Compound; Space group; Case; Theory; N(E) within ~0.2 eV of E_F [states/eV per atom]
PdNiGeSi; P21/m; (001) facet, 6.0 Å film; PBE; 0.527